At the r2SCAN (VASP, relaxed, arrangements: 3, mesh: 4, test path: True) level, the B hop via Si2+–O–Si4+ (Si(001)/SiO2 interface, model B, crossing 29, θ(Si–O–Si) = 160°) shows a migration barrier of 0 eV.
According to PET-MAD (a learned potential), O hopping along O-V(for Si⁴⁺)-CH2(for O) in amorphous SiO2, model B (around 110: Si-O-Si 144° and 135°) has a migration barrier of 0 eV.
At the PET-MAD (a learned potential) level, Si hopping along O-Si⁴⁺-O at a Si(001)/SiO2 interface, model A (around 8: Si-O-Si 134° and 125°) at +0.7% strain shows a migration barrier of 0.73 eV.
According to HSE06 (VASP, on relaxed structures, arrangements: 3, test path: True), Ga hopping along Si⁰-Si²⁺-O at a Si(110)/SiO2 interface, model E (entry 32: Si-Si 2.33 Å, Si-O-Si 138°) has a migration barrier of 0.58 eV.
According to HSE06, As hopping along Se(for Si⁰)-Si³⁺-O at a Si(110)/SiO2 interface, model B (entry 27: Si-Si 2.42 Å, Si-O-Si 133°) at -1.2% strain has a migration barrier of 2.57 eV.
According to HSE06 (VASP, on relaxed structures), S hopping along Si²⁺-O-Si⁴⁺ at a Si(001)/SiO2 interface, model A (across 27: Si-O-Si 161°) has a migration barrier of 1.51 eV.
According to HSE06 (CP2K, on relaxed structures, mesh: 1), F hopping along O-Si⁴⁺-O in amorphous SiO2, model E (around 33: Si-O-Si 121° and 164°) with charge -1 has a migration barrier of 2.34 eV.
According to r2SCAN (VASP, relaxed, arrangements: 3, test path: True), Ge hopping along Si¹⁺-O-C(for Si²⁺) at a Si(110)/SiO2 interface, model A (across 10: Si-O-Si 139°) at +4.2% strain has a migration barrier of 1.47 eV.